Rb4H4TeS3 in Cm by vdW-DF3-opt2 (remark: doubtful: it includes the strain energy of another functional's geometry) -> formation energy -0.7 eV per atom